crystal; space group; case; theory; remark; result
InGaZnO4 with an amorphous structure; -; "In atom (bonded to 6 O; to 5 O without the defect; 2.56 Å from the defect) at interstitial H (charge -1; as a hydroxyl; nearest metals Ga at 2.5 Å, In at 2.6 Å, Zn at 2.8 Å, Zn at 2.9 Å and In at 3.1 Å)"; LAK on r2SCAN geometries; "such values missed their lab check, which had only other elements; a learned potential made the glass; it may ionize in a larger cell; metals trap two of the electrons, and in HSE06 such forms are almost never as stable as charge +1; the sign means little, as η is near 1"; ¹¹⁵In quadrupolar coupling constant C_Q -69 MHz
NiTaTe2; Pmna, no. 53; structure relaxed with r2SCAN, axes chosen so that a > b > c; PBEsol + Boltzmann transport with a constant mean free path; "the same calculation in r2SCAN missed its lab check; without dispersion, so weakly bound layers or chains may lie too far apart; so anisotropic that a polycrystal's value can lie far from the mean"; "apparent charge-carrier density from the modulus of the mean Hall constant at 295 K 2.65 ×10²² cm⁻³; 295 K Hall mobility per nm of MFP 0.643 cm2/V·s"
two-atom system of uncharged Se and Pb in free space; -; spin-polarized (unrestricted), lowest state found; scalar-relativistic r2SCAN; -; "⟨S^2⟩ at 0.8 Å separation 0.00; ⟨S^2⟩ at 0.9 Å separation 0.00; ⟨S^2⟩ at 1 Å separation 0.00; ⟨S^2⟩ at 1.1 Å separation 0.00; ⟨S^2⟩ at 1.2 Å separation 0.00; ⟨S^2⟩ at 1.3 Å separation 0.00"
amorphous Al2O3 with 7.2 OH/nm²; -; band of the O-H stretch of OH bonded to Al (3 modes per cell), 1.1 nm² supercell; rev-vdW-DF2; "not checked against measurements; one small patch, and a learned potential made the glass"; IR intensity per cell with the field normal to the surface 42 km/mol
gaseous TiEtCl; -; name: chloro(ethyl)titanium; ωB97X-D3(BJ); -; vibrational zero-point energy 1.735 eV
CH2C(CH)CH* ⟶ CH2CCH* + CH* dissociation on the mixed Ru/Si-terminated (110) facet of RuSi (CsCl type); -; -; rev-vdW-DF2; this method missed its lab check; E_a from the adsorbed reactant 1.05 eV
C; Fd-3m; interstitial K; HSE06; "the carriers may be the host's own; a lower state may be missing; not converged with the cell's size; this method missed its lab check on levels"; emission FWHM at 300 K for hole capture in charge state 0 0.30 eV
hydroxylated α-cristobalite SiO2(101) (single silanols, 4.9 OH/nm²); -; "S atom (in a molecule with no bond to the surface; bonded to H and C; accepting an H bond from O) of intact adsorbed BuSH, surface coverage 0.61 nm⁻²"; HSE06 ΔSCF on r2SCAN+rVV10 geometries; its lab check passed, but had no case like this; S 2p3/2 BE (vs. E_vac of the adsorbate-free surface, one-point calibration to experiment) 169.03 eV
conversion of cyclo[CH(SiI3)CHCHCHCH]* to cyclo[CH(SiI2)CHCHCHCH]* + I* over Si-terminated t-MoSi2(112) (t = tetragonal); -; -; harmonic transition-state theory on rev-vdW-DF2; "this method missed its lab check on barriers; the barrier may be too low, as DFT didn't follow the whole path"; "log10 of the forward rate constant in s⁻¹ at 200 °C 8.8; log10 of the forward rate constant in s⁻¹ at 300 °C 9.5; log10 of the forward rate constant in s⁻¹ at 400 °C 10.0; log10 of the reactive sticking probability at 300 °C 0.0"
the aqueous equilibrium [Ga(H2O)6]³⁺ + C6H5O⁻ ⇌ [Ga(C6H5O)(H2O)5]²⁺ + H2O; -; ligand, in any protonation state: phenolate; r2SCAN-D4/SMD//B3LYP-D4 with no outer waters; "the same calculation in ωB97M-V/SMD missed its lab check; the method's mean absolute error on like measurements is 8.8 log units"; decadic logarithm of the complexation constant at 25 °C 15.9
reaction SiH2Br* → SiHBr* + H* on Si-terminated ZrSi2(021) (axes c < a < b); -; -; RPBE//rev-vdW-DF2; -; E_a from the adsorbed reactant 0.57 eV
the aqueous equilibrium [Ni(H2O)6]²⁺ + C3H5O3⁻ ⇌ [Ni(C3H5O3)(H2O)4]⁺ + 2 H2O; -; ligand, in any protonation state: L-lactate; PBE0-D3(BJ)/SMD//B3LYP-D4 with no outer waters; "the same calculation in ωB97M-V/SMD missed its lab check; the method's mean absolute error on like measurements is 8.8 log units"; decadic logarithm of the complexation constant at 25 °C 7.2